Task: estimate the one-shot HSE06 on r²SCAN+rVV10 orbitals and geometries result for a free-standing (001) film of 6 cation layers cut from polar orthorhombic (Pca21) ZrO2 (polar axis c, 1×2 cell, with 2 × (OH⁻ added on the positive face and H⁺ added on the negative face), doped with 2 Sm for Zr and 1 O vacancy per 53 Å² cell, dopants in the outermost cation layer at the polarization's negative face) (remark: not checked against measurements).
Answer: E_sol, Sm from bixbyite Sm₂O₃, monoclinic ZrO₂ given off -0.470 eV per Sm